{"formula": "trigonal Mn2TlCs3Br8", "sg": "P-3m1", "xc": "r²SCAN+U+rVV10 shifted to the HSE06 gap", "n(E ⊥ c) at 589 nm": 1.80, "index of refraction along c at a wavelength of 589 nm": 1.87}
{"formula": "monoclinic Zn6Cu2Mn", "sg": "C2/m", "xc": "r2SCAN meta-GGA", "ħω_p [eV]": 5.39, "square root of the mean-square Fermi velocity [×10⁵ m/s]": 6.84, "ρλ [×10⁻¹⁶ Ω m²]": 12.6, "smallest principal plasma frequency [eV]": 4.46, "maximum plasma energy ħω_p [eV]": 6.18, "resistivity scaling figure of merit ρλ for the best axis [×10⁻¹⁶ Ω m²]": 9.80}
{"formula": "BaAgIn2Ge", "sg": "I4mm", "xc": "r2SCAN meta-GGA", "remark": "metallic, and in good metals electrons carry most of the heat", "Pugh ratio (K/G)": 1.89, "longitudinal wave velocity [km/s]": 3.53, "transverse wave speed c_T [km/s]": 1.97, "average elastic wave velocity v_m [km/s]": 2.19, "θ_D [K]": 219, "minimum lattice contribution to the thermal conductivity [W/(m·K)]": 0.47}
{"formula": "monoclinic Y6Sb2Te3Se", "sg": "C2/m", "xc": "r²SCAN+rVV10", "⟨V_Bader⟩(Y) [Å3]": 17.0, "⟨V_Bader⟩(Sb) [Å3]": 40.8, "⟨V_Bader⟩(Te) [Å3]": 41.1, "⟨V_Bader⟩(Se) [Å3]": 33.1}
{"formula": "orthorhombic TaCrO4", "sg": "Cmmm", "xc": "r²SCAN+U", "max. atomic-sphere spin moment m_s [μB]": 2.45}
{"formula": "rhombohedral AuAg2Ba", "sg": "R3m", "xc": "r2SCAN meta-GGA", "⟨V_Bader⟩(Ba) [Å3]": 29.0, "⟨V_Bader⟩(Ag) [Å3]": 24.6, "⟨V_Bader⟩(Au) [Å3]": 29.3}
{"formula": "orthorhombic Nb5Ti5As6", "sg": "Amm2", "xc": "r2SCAN meta-GGA", "cell volume per atom [A^3/atom]": 16.1}
{"formula": "triclinic AuCsI4O12", "sg": "P-1", "xc": "r2SCAN meta-GGA", "oxygen 2p occupation number per atom": 4.9, "O 2p-band center vs. VBM (occupied states) [eV]": -2.31}
{"formula": "cubic PaFr2Br6", "sg": "Fm-3m", "xc": "r²SCAN+rVV10 shifted to the HSE06 gap", "absorption threshold for vertical transitions at α = 10 μm⁻¹ [eV]": 6.18, "direct absorption coefficient at 589 nm [per μm]": 0.00, "ideal solar cell efficiency η (thickness L = 0.5 μm, direct absorption) [%]": 0.0}
{"formula": "hexagonal Ce2I3Cl3", "sg": "P-6", "xc": "HSE06 hybrid DFT", "calculated energy band gap [eV]": 3.67}
{"formula": "triclinic C18H12CuIN6S2", "sg": "P-1", "xc": "HSE06 hybrid DFT", "calculated energy band gap [eV]": 2.00}
{"formula": "Ac5Am", "sg": "Cmmm", "xc": "r2SCAN meta-GGA", "Ac 6d PDOS at E_F (states/eV/Ac atom)": 0.93, "Ac 5f PDOS at E_F (states/eV/Ac atom)": 0.12, "Am 6d PDOS at E_F (states/eV/Am atom)": 0.82, "Am 5f PDOS at E_F (states/eV/Am atom)": 0.31}